Relaxed structures from a DFT study of interstitial Mg at the threading edge (a-type) dislocation in AlN (P63mc)

They can include metastable forms and reference structures, such as a clean host or a free molecule. Learned potentials proposed many of the starting structures, and made any amorphous part.

The defect in the dipole's cell (Al340MgN340, charge -3, net moment 1 μB), relaxed in r2SCAN:
681
Lattice="26.4386 0 -0.0002 1.6211 26.9622 -0.0001 0 0 9.9566" pbc="T T T"
N 8.977 9.045 1.828
N 22.173 16.277 1.839
N 19.259 16.406 1.838
N 20.741 18.989 1.786
N 23.58 19.036 1.818
N 17.896 19.295 1.839
N 19.64 21.827 1.754
N 18.603 24.655 1.848
N 18.934 0.131 1.899
N 22.241 0.164 1.898
N 25.558 0.306 1.896
N 15.574 0.369 1.897
N 2.425 0.472 1.897
N 5.72 0.628 1.9
N 12.263 0.564 1.897
N 8.988 0.679 1.901
N 20.581 2.798 1.897
N 23.827 2.841 1.898
N 17.341 2.868 1.899
N 0.671 2.969 1.9
N 3.983 3.138 1.902
N 14.029 3.061 1.901
N 7.335 3.326 1.905
N 10.678 3.289 1.904
N 19.019 5.497 1.896
N 22.192 5.474 1.896
N 25.383 5.535 1.899
N 15.82 5.604 1.903
N 2.177 5.671 1.904
N 12.536 5.823 1.912
N 5.477 5.888 1.913
N 8.976 6.245 1.939
N 20.659 8.18 1.887
N 23.719 8.191 1.889
N 17.618 8.256 1.888
N 26.772 8.291 1.891
N 14.625 8.422 1.887
N 3.333 8.477 1.887
N 11.743 8.702 1.865
N 6.202 8.764 1.862
N 19.204 10.939 1.877
N 22.183 10.891 1.877
N 25.165 10.956 1.882
N 1.677 11.128 1.885
N 16.258 11.093 1.879
N 13.357 11.326 1.878
N 4.581 11.374 1.88
N 7.48 11.607 1.866
N 10.472 11.587 1.866
N 20.703 13.616 1.862
N 23.654 13.623 1.868
N 17.774 13.762 1.867
N 26.583 13.783 1.878
N 3.052 14.02 1.884
N 14.87 13.985 1.875
N 5.981 14.22 1.88
N 11.956 14.2 1.876
N 8.971 14.282 1.877
N 25.083 16.421 1.863
N 16.365 16.648 1.863
N 1.538 16.678 1.882
N 13.442 16.85 1.874
N 4.478 16.865 1.884
N 7.464 16.961 1.883
N 10.465 16.956 1.88
N 26.415 19.331 1.877
N 2.924 19.51 1.883
N 14.974 19.506 1.866
N 5.93 19.624 1.886
N 11.988 19.625 1.879
N 8.962 19.664 1.885
N 24.56 21.926 1.85
N 16.682 22.118 1.853
N 27.622 22.105 1.879
N 4.288 22.241 1.888
N 7.408 22.323 1.89
N 10.522 22.332 1.887
N 13.62 22.262 1.877
N 22.39 24.422 1.859
N 25.686 24.605 1.895
N 2.524 24.778 1.893
N 15.392 24.826 1.886
N 5.764 24.918 1.895
N 8.976 24.989 1.895
N 12.176 24.958 1.891
Al 22.164 18.053 2.437
Mg 20.416 23.605 2.4
Al 18.952 1.936 2.472
Al 22.206 1.948 2.477
Al 15.651 2.137 2.479
Al 25.491 2.083 2.479
Al 2.357 2.252 2.481
Al 5.686 2.424 2.481
Al 12.326 2.353 2.479
Al 9.002 2.483 2.48
Al 20.597 4.59 2.48
Al 23.796 4.63 2.482
Al 17.402 4.66 2.481
Al 0.587 4.751 2.485
Al 14.144 4.838 2.487
Al 3.865 4.916 2.487
Al 7.239 5.114 2.502
Al 10.807 5.063 2.514
Al 19.113 7.292 2.484
Al 22.189 7.269 2.484
Al 25.275 7.328 2.487
Al 16.06 7.396 2.487
Al 1.904 7.456 2.491
Al 4.899 7.643 2.493
Al 13.06 7.586 2.492
Al 7.708 7.937 2.501
Al 10.217 7.894 2.496
Al 20.68 9.975 2.481
Al 23.69 9.986 2.483
Al 17.687 10.055 2.482
Al 26.689 10.087 2.487
Al 14.734 10.223 2.483
Al 3.208 10.271 2.488
Al 6.107 10.531 2.485
Al 11.831 10.481 2.482
Al 8.972 10.74 2.482
Al 19.204 12.733 2.473
Al 22.178 12.682 2.474
Al 25.155 12.748 2.48
Al 1.659 12.924 2.485
Al 16.267 12.894 2.476
Al 13.356 13.119 2.48
Al 4.571 13.159 2.486
Al 10.449 13.339 2.486
Al 7.489 13.354 2.488
Al 20.686 15.404 2.46
Al 23.653 15.407 2.47
Al 17.763 15.56 2.465
Al 26.585 15.577 2.48
Al 3.053 15.814 2.486
Al 14.859 15.784 2.474
Al 5.991 15.994 2.488
Al 11.935 15.977 2.483
Al 8.966 16.052 2.487
Al 19.265 18.192 2.452
Al 25.046 18.211 2.47
Al 1.488 18.477 2.484
Al 16.398 18.45 2.462
Al 13.464 18.64 2.476
Al 4.449 18.651 2.485
Al 7.455 18.742 2.485
Al 10.472 18.739 2.482
Al 20.902 20.749 2.482
Al 18.129 21.084 2.45
Al 26.134 21.114 2.474
Al 2.762 21.293 2.477
Al 15.133 21.295 2.464
Al 5.864 21.409 2.479
Al 12.063 21.412 2.474
Al 8.97 21.45 2.479
Al 24.051 23.648 2.457
Al 17.005 23.886 2.451
Al 27.361 23.868 2.468
Al 4.171 24.021 2.474
Al 13.766 24.044 2.466
Al 7.384 24.11 2.476
Al 10.573 24.119 2.474
Al 22.229 26.183 2.462
Al 18.817 26.363 2.465
Al 25.548 26.372 2.47
Al 2.425 26.552 2.475
Al 15.511 26.602 2.467
Al 5.721 26.704 2.476
Al 12.231 26.749 2.473
Al 8.985 26.782 2.476
Al 23.263 20.782 2.562
N 8.969 10.71 4.338
N 20.676 15.359 4.338
N 23.663 15.37 4.349
N 22.143 18.004 4.294
N 25.087 18.142 4.343
N 19.274 18.167 4.319
N 16.39 18.428 4.348
N 18.17 21.084 4.345
N 18.948 1.978 4.386
N 22.207 1.97 4.39
N 25.495 2.114 4.387
N 15.649 2.164 4.391
N 2.361 2.284 4.39
N 12.314 2.386 4.394
N 5.689 2.452 4.395
N 8.999 2.509 4.395
N 20.601 4.608 4.385
N 23.797 4.644 4.386
N 17.401 4.679 4.387
N 0.586 4.771 4.388
N 3.861 4.939 4.393
N 14.143 4.86 4.393
N 7.246 5.142 4.4
N 10.773 5.106 4.401
N 19.117 7.289 4.377
N 22.191 7.268 4.378
N 25.272 7.325 4.379
N 1.89 7.448 4.377
N 16.07 7.388 4.376
N 4.866 7.617 4.371
N 13.088 7.562 4.371
N 7.677 7.844 4.35
N 10.25 7.813 4.351
N 17.68 10.035 4.37
N 20.678 9.958 4.369
N 23.694 9.97 4.372
N 26.696 10.069 4.374
N 3.215 10.248 4.374
N 14.726 10.2 4.372
N 6.11 10.501 4.363
N 11.824 10.451 4.364
N 19.191 12.703 4.359
N 22.18 12.654 4.36
N 25.169 12.721 4.366
N 1.68 12.895 4.373
N 16.248 12.866 4.365
N 4.588 13.134 4.372
N 13.338 13.092 4.367
N 7.496 13.332 4.362
N 10.437 13.315 4.36
N 17.747 15.53 4.351
N 26.614 15.536 4.365
N 3.073 15.789 4.374
N 14.84 15.757 4.362
N 6.002 15.976 4.371
N 8.964 16.036 4.368
N 11.921 15.957 4.366
N 1.505 18.455 4.372
N 4.459 18.638 4.376
N 13.454 18.623 4.365
N 7.458 18.733 4.375
N 10.467 18.728 4.372
N 23.34 20.658 4.393
N 26.17 21.116 4.376
N 2.779 21.295 4.382
N 15.136 21.29 4.366
N 5.871 21.411 4.382
N 12.061 21.411 4.375
N 8.97 21.451 4.38
N 24.044 23.674 4.394
N 17.01 23.904 4.378
N 27.369 23.898 4.386
N 4.178 24.041 4.386
N 7.387 24.125 4.385
N 10.571 24.132 4.382
N 13.764 24.06 4.379
N 22.199 26.225 4.393
N 18.837 26.404 4.386
N 25.551 26.409 4.385
N 2.432 26.588 4.386
N 15.501 26.636 4.383
N 5.726 26.732 4.389
N 8.985 26.805 4.388
N 12.224 26.773 4.386
N 20.416 23.62 4.501
Al 18.929 0.138 4.947
Al 12.554 5.823 4.949
Al 5.46 5.893 4.946
Al 8.979 6.293 4.869
Al 22.156 16.296 4.946
Al 20.795 19.162 4.937
Al 17.959 19.308 4.934
Al 22.209 0.138 4.956
Al 15.608 0.343 4.957
Al 25.539 0.315 4.965
Al 2.417 0.492 4.968
Al 5.72 0.644 4.966
Al 12.28 0.571 4.962
Al 8.996 0.689 4.964
Al 20.579 2.799 4.962
Al 23.816 2.843 4.965
Al 17.343 2.873 4.961
Al 0.661 2.984 4.967
Al 14.043 3.065 4.963
Al 3.977 3.158 4.966
Al 7.336 3.344 4.96
Al 10.684 3.307 4.959
Al 19.024 5.497 4.965
Al 22.19 5.476 4.966
Al 25.373 5.54 4.967
Al 15.833 5.607 4.962
Al 2.161 5.679 4.964
Al 17.623 8.249 4.97
Al 20.66 8.176 4.969
Al 23.716 8.189 4.97
Al 26.764 8.286 4.973
Al 14.634 8.408 4.972
Al 3.323 8.463 4.974
Al 6.205 8.728 4.965
Al 11.743 8.669 4.965
Al 8.975 8.986 4.951
Al 19.2 10.932 4.967
Al 22.182 10.887 4.969
Al 25.166 10.949 4.972
Al 1.682 11.114 4.975
Al 16.254 11.082 4.969
Al 13.35 11.308 4.97
Al 4.589 11.354 4.974
Al 7.489 11.58 4.972
Al 10.461 11.56 4.97
Al 20.697 13.614 4.96
Al 23.652 13.621 4.966
Al 17.771 13.761 4.962
Al 26.591 13.769 4.972
Al 3.061 14.005 4.973
Al 14.864 13.973 4.965
Al 5.99 14.205 4.975
Al 11.947 14.184 4.97
Al 8.972 14.269 4.973
Al 19.275 16.432 4.953
Al 25.081 16.405 4.964
Al 16.377 16.647 4.955
Al 1.534 16.667 4.97
Al 13.445 16.84 4.966
Al 4.48 16.854 4.976
Al 10.467 16.948 4.972
Al 7.466 16.953 4.975
Al 23.545 18.996 4.95
Al 26.369 19.324 4.959
Al 2.907 19.504 4.975
Al 15.008 19.5 4.96
Al 5.925 19.62 4.976
Al 12.003 19.619 4.97
Al 8.967 19.661 4.974
Al 19.97 21.768 4.99
Al 24.458 21.879 4.977
Al 16.776 22.111 4.963
Al 27.594 22.108 4.973
Al 4.278 22.246 4.974
Al 7.409 22.328 4.973
Al 10.536 22.334 4.97
Al 13.657 22.26 4.966
Al 22.172 24.332 4.957
Al 18.796 24.557 4.965
Al 25.626 24.6 4.957
Al 2.503 24.794 4.968
Al 15.446 24.824 4.956
Al 5.759 24.932 4.969
Al 8.983 24.998 4.968
Al 12.196 24.964 4.964
N 11.744 8.701 6.844
N 6.202 8.764 6.841
N 8.978 9.045 6.807
N 7.481 11.607 6.845
N 10.473 11.588 6.844
N 20.702 13.61 6.839
N 23.658 13.613 6.845
N 17.778 13.769 6.848
N 22.181 16.251 6.814
N 19.272 16.422 6.829
N 25.087 16.41 6.844
N 16.373 16.658 6.842
N 20.829 19.044 6.774
N 23.573 18.97 6.81
N 17.938 19.313 6.81
N 26.399 19.327 6.85
N 14.996 19.505 6.845
N 19.863 21.913 6.836
N 16.762 22.103 6.848
N 18.932 0.142 6.87
N 22.221 0.131 6.875
N 15.587 0.349 6.871
N 25.549 0.294 6.876
N 2.423 0.468 6.876
N 5.72 0.627 6.879
N 12.269 0.559 6.876
N 8.99 0.677 6.879
N 20.582 2.795 6.874
N 23.821 2.83 6.877
N 17.341 2.866 6.877
N 0.668 2.964 6.878
N 3.983 3.136 6.88
N 14.032 3.054 6.879
N 7.335 3.325 6.883
N 10.679 3.286 6.883
N 19.019 5.495 6.875
N 22.192 5.472 6.874
N 25.381 5.531 6.877
N 15.82 5.604 6.881
N 2.176 5.669 6.883
N 12.537 5.821 6.89
N 5.477 5.887 6.891
N 8.975 6.244 6.917
N 20.659 8.178 6.866
N 23.719 8.189 6.867
N 17.618 8.256 6.866
N 26.771 8.288 6.869
N 14.625 8.423 6.865
N 3.333 8.476 6.866
N 19.203 10.938 6.855
N 22.184 10.888 6.856
N 25.166 10.952 6.86
N 1.677 11.126 6.864
N 16.259 11.095 6.858
N 13.358 11.327 6.856
N 4.581 11.374 6.859
N 26.585 13.779 6.857
N 3.052 14.02 6.862
N 14.872 13.988 6.854
N 5.981 14.221 6.858
N 11.957 14.201 6.854
N 8.972 14.283 6.855
N 1.537 16.678 6.86
N 4.477 16.867 6.862
N 13.445 16.852 6.853
N 7.464 16.962 6.861
N 10.467 16.957 6.859
N 2.918 19.512 6.861
N 5.928 19.625 6.865
N 11.997 19.625 6.858
N 8.965 19.664 6.864
N 24.423 21.886 6.872
N 27.58 22.097 6.87
N 4.277 22.239 6.87
N 7.407 22.322 6.87
N 10.53 22.33 6.867
N 13.647 22.257 6.861
N 22.226 24.342 6.898
N 18.722 24.617 6.882
N 25.649 24.581 6.87
N 2.514 24.772 6.872
N 15.42 24.817 6.863
N 5.762 24.916 6.874
N 8.979 24.987 6.874
N 12.185 24.955 6.87
Al 20.688 15.398 7.434
Al 23.658 15.395 7.447
Al 17.773 15.575 7.441
Al 22.133 18.019 7.414
Al 19.348 18.256 7.392
Al 16.438 18.466 7.434
Al 23.153 20.632 7.447
Al 18.321 21.092 7.384
Al 15.185 21.292 7.437
Al 20.354 23.562 7.409
Al 24.011 23.636 7.446
Al 17.034 23.868 7.426
Al 27.345 23.865 7.449
Al 13.782 24.04 7.444
Al 22.189 26.178 7.439
Al 18.838 26.377 7.444
Al 25.536 26.357 7.45
Al 15.518 26.595 7.447
Al 18.953 1.942 7.451
Al 22.199 1.932 7.452
Al 15.655 2.128 7.454
Al 25.487 2.075 7.457
Al 2.356 2.249 7.459
Al 12.328 2.349 7.457
Al 5.686 2.422 7.459
Al 9.003 2.482 7.458
Al 20.599 4.589 7.458
Al 23.793 4.623 7.459
Al 0.586 4.747 7.463
Al 17.401 4.659 7.459
Al 14.146 4.835 7.464
Al 3.864 4.915 7.466
Al 7.239 5.113 7.481
Al 10.809 5.061 7.492
Al 19.112 7.291 7.462
Al 22.189 7.267 7.462
Al 25.275 7.325 7.465
Al 16.06 7.396 7.465
Al 1.904 7.454 7.469
Al 4.899 7.642 7.471
Al 13.061 7.585 7.47
Al 7.709 7.937 7.479
Al 10.217 7.894 7.475
Al 20.679 9.974 7.459
Al 23.691 9.984 7.461
Al 17.687 10.055 7.46
Al 26.69 10.085 7.465
Al 14.735 10.224 7.461
Al 3.208 10.27 7.466
Al 6.107 10.531 7.463
Al 11.831 10.481 7.46
Al 8.972 10.74 7.461
Al 19.203 12.733 7.451
Al 22.178 12.679 7.452
Al 25.157 12.743 7.459
Al 1.661 12.922 7.464
Al 16.269 12.898 7.454
Al 13.358 13.121 7.458
Al 4.572 13.159 7.464
Al 10.45 13.339 7.464
Al 7.49 13.355 7.467
Al 26.59 15.572 7.46
Al 3.053 15.816 7.463
Al 14.867 15.79 7.45
Al 5.991 15.995 7.466
Al 11.938 15.979 7.461
Al 8.967 16.053 7.465
Al 25.055 18.189 7.459
Al 1.481 18.48 7.457
Al 13.479 18.643 7.452
Al 4.445 18.653 7.463
Al 7.455 18.743 7.463
Al 10.477 18.74 7.46
Al 26.078 21.098 7.455
Al 2.742 21.292 7.457
Al 5.86 21.409 7.458
Al 12.079 21.411 7.451
Al 8.973 21.45 7.457
Al 4.166 24.02 7.454
Al 7.384 24.109 7.455
Al 10.578 24.118 7.452
Al 2.421 26.547 7.454
Al 5.72 26.703 7.455
Al 12.234 26.746 7.452
Al 8.986 26.781 7.454
N 23.114 20.708 9.25
N 4.866 7.617 9.349
N 13.087 7.562 9.349
N 7.677 7.844 9.328
N 10.249 7.813 9.329
N 17.68 10.035 9.348
N 20.678 9.959 9.348
N 23.695 9.97 9.35
N 14.726 10.2 9.35
N 6.11 10.501 9.341
N 11.824 10.451 9.342
N 8.969 10.71 9.316
N 19.19 12.703 9.337
N 22.18 12.654 9.338
N 25.17 12.721 9.345
N 16.248 12.867 9.343
N 4.587 13.134 9.35
N 13.337 13.092 9.345
N 7.495 13.332 9.34
N 10.436 13.315 9.339
N 20.677 15.357 9.317
N 23.666 15.369 9.328
N 17.745 15.533 9.327
N 26.606 15.548 9.345
N 14.84 15.758 9.34
N 6.001 15.976 9.349
N 8.963 16.036 9.347
N 11.92 15.957 9.344
N 22.143 17.985 9.289
N 19.277 18.178 9.281
N 25.055 18.174 9.33
N 16.397 18.43 9.324
N 1.495 18.454 9.347
N 13.455 18.622 9.342
N 10.467 18.728 9.35
N 18.201 21.072 9.282
N 15.148 21.285 9.339
N 17.002 23.898 9.338
N 18.949 1.981 9.366
N 22.207 1.971 9.363
N 25.494 2.111 9.364
N 15.647 2.167 9.365
N 2.36 2.282 9.368
N 12.315 2.386 9.371
N 5.689 2.451 9.373
N 8.999 2.509 9.373
N 20.601 4.609 9.363
N 23.797 4.645 9.363
N 17.401 4.681 9.365
N 0.585 4.77 9.365
N 3.86 4.938 9.371
N 14.143 4.861 9.37
N 7.246 5.141 9.378
N 10.773 5.106 9.379
N 19.117 7.289 9.355
N 22.192 7.268 9.356
N 25.273 7.326 9.356
N 1.89 7.448 9.356
N 16.07 7.388 9.354
N 26.696 10.069 9.353
N 3.214 10.25 9.353
N 1.678 12.899 9.351
N 3.071 15.79 9.351
N 4.454 18.638 9.353
N 7.456 18.733 9.353
N 26.097 21.097 9.35
N 2.754 21.291 9.357
N 5.863 21.411 9.359
N 12.064 21.41 9.352
N 8.969 21.451 9.357
N 20.391 23.621 9.375
N 24.033 23.676 9.352
N 27.356 23.89 9.361
N 4.173 24.039 9.363
N 7.385 24.124 9.363
N 10.572 24.132 9.36
N 13.765 24.058 9.354
N 22.193 26.239 9.356
N 18.837 26.424 9.354
N 25.547 26.402 9.362
N 2.429 26.582 9.364
N 15.503 26.635 9.362
N 5.725 26.73 9.367
N 8.984 26.804 9.366
N 12.224 26.772 9.364
Al 8.98 6.293 9.846
Al 18.928 0.145 9.936
Al 22.211 0.145 9.939
Al 25.537 0.313 9.943
Al 15.604 0.353 9.944
Al 2.415 0.49 9.946
Al 5.719 0.643 9.945
Al 12.28 0.571 9.94
Al 8.996 0.689 9.942
Al 20.58 2.801 9.941
Al 23.817 2.844 9.942
Al 17.342 2.875 9.94
Al 0.661 2.984 9.945
Al 14.042 3.067 9.941
Al 3.977 3.157 9.944
Al 7.335 3.344 9.938
Al 10.684 3.307 9.937
Al 19.024 5.498 9.943
Al 22.19 5.477 9.944
Al 25.373 5.541 9.944
Al 15.833 5.607 9.941
Al 2.161 5.679 9.942
Al 12.553 5.824 9.927
Al 5.459 5.893 9.924
Al 17.623 8.249 9.948
Al 20.66 8.176 9.947
Al 23.716 8.189 9.948
Al 14.634 8.408 9.95
Al 6.205 8.728 9.943
Al 11.742 8.669 9.943
Al 8.975 8.986 9.929
Al 19.2 10.932 9.946
Al 22.182 10.887 9.947
Al 16.254 11.082 9.946
Al 13.349 11.308 9.947
Al 10.461 11.56 9.948
Al 20.697 13.612 9.939
Al 23.654 13.619 9.945
Al 17.771 13.762 9.938
Al 14.863 13.973 9.943
Al 11.946 14.184 9.948
Al 22.161 16.278 9.931
Al 19.272 16.429 9.915
Al 25.071 16.423 9.945
Al 16.374 16.648 9.931
Al 1.534 16.667 9.949
Al 13.444 16.839 9.944
Al 20.787 19.088 9.88
Al 23.505 19.051 9.92
Al 17.958 19.306 9.91
Al 26.367 19.318 9.949
Al 15.008 19.497 9.935
Al 12.003 19.619 9.946
Al 19.865 21.816 9.883
Al 24.362 21.864 9.921
Al 16.78 22.103 9.916
Al 27.555 22.096 9.945
Al 4.264 22.243 9.95
Al 7.405 22.326 9.949
Al 10.537 22.333 9.946
Al 13.661 22.257 9.937
Al 22.232 24.367 9.937
Al 18.738 24.597 9.944
Al 25.624 24.593 9.945
Al 2.497 24.788 9.946
Al 15.441 24.823 9.937
Al 5.757 24.93 9.947
Al 8.982 24.997 9.945
Al 12.196 24.963 9.941
Al 26.764 8.286 9.951
Al 3.323 8.464 9.952
Al 25.167 10.95 9.951
Al 1.681 11.116 9.953
Al 4.589 11.354 9.952
Al 7.489 11.58 9.95
Al 26.588 13.776 9.95
Al 3.061 14.005 9.952
Al 5.99 14.205 9.953
Al 8.971 14.269 9.951
Al 4.479 16.854 9.954
Al 10.467 16.948 9.95
Al 7.465 16.953 9.953
Al 2.9 19.502 9.953
Al 5.922 19.62 9.954
Al 8.966 19.661 9.951
